First-principles data

We ran r2SCAN+SOC on MgLaCu2Ga2 [C2/m] and found that its electronic density of states near the Fermi level (within about 0.4 eV) is 0.531 states/eV per atom.
We ran HSE12s on Fe2CoGaC [P2/m] (remark: doubtful: the cell isn't fully relaxed) and found that its electronic density of states near the Fermi level (within about 0.4 eV) is 0.217 states/eV per atom, its spin polarization near the Fermi level is -46.96 % and its maximum spin magnetic moment on a single atom is 3.157 μB.
When Au4In5Sn3 [I-42m] is calculated with HSE, the electronic density of states near the Fermi level (within about 0.4 eV) is 0.308 states/eV per atom.
When a neutral missing Pd atom (VPd) (site 4 of 5) in ZrPd14Sn [P4/mmm] (calculated in a cell of 32 atoms) is calculated with r2SCAN-L, the electronic density of states near the Fermi level (within about 0.4 eV) is 0.955 states/eV per atom.